First-principles data

Calculations on vacancy-compensated Ti-doped Al0.75Sc0.25N in the layered hexagonal phase, kept flat, with 12.5% Ti and 4.17% vacancies per cation site (zero external stress, random alloy modelled by one Al28Sc12Ti6N48 SQS) with r2SCAN (remark: not checked against measurements) yield an energy relative to the wurtzite phase of 36.7 meV per formula unit.

Calculations on layered hexagonal (held flat) AlN with Mg on 12.5% of the cation sites and Zr on 12.5% of the cation sites (stress-free, one quasi-random Al36Mg6Zr6N48 cell) with r2SCAN (remark: not checked against measurements) yield an energy relative to the wurtzite phase of 126.6 meV per formula unit.

Calculations on rock salt Al0.83Sc0.17N with La on 8.33% of the cation sites (stress-free, one quasi-random Al36Sc8La4N48 cell) with r2SCAN (remark: the same calculation in r2SCAN+rVV10 missed its lab check) yield an energy relative to the wurtzite phase of 367.9 meV per formula unit.

With r2SCAN, we obtain for layered hexagonal (held flat) Ga0.75Sc0.25N with In on 4.17% of the cation sites (stress-free, one quasi-random Ga34Sc12In2N48 cell) (remark: not checked against measurements) an energy relative to the wurtzite phase of 276.7 meV per formula unit.

With HSE06 on r²SCAN+rVV10 geometries, we obtain for B3-type GaN with Sb at 25% cation-site occupancy (zero external stress, random alloy modelled by one Ga36Sb12N48 SQS) (remark: not checked against measurements) an energy relative to the wurtzite phase of 38.2 meV per formula unit.

With r2SCAN, we obtain for B3-type AlN with In at 4.17% cation-site occupancy (zero external stress, random alloy modelled by one Al46In2N48 SQS) (remark: not checked against measurements) an energy relative to the wurtzite phase of 44.0 meV per formula unit.

Calculations on vacancy-compensated Zr-doped Al0.75Sc0.25N in the layered hexagonal phase, kept flat, with 6.25% Zr and 2.08% vacancies per cation site (zero external stress, random alloy modelled by one Al32Sc12Zr3N48 SQS) with r²SCAN+rVV10 (remark: not checked against measurements) yield an energy relative to the wurtzite phase of 85.1 meV per formula unit.

With LDA, we obtain for zinc blende GaN with Sc on 41.7% of the cation sites (stress-free, one quasi-random Ga28Sc20N48 cell) (remark: not checked against measurements) an energy relative to the wurtzite phase of 28.8 meV per formula unit.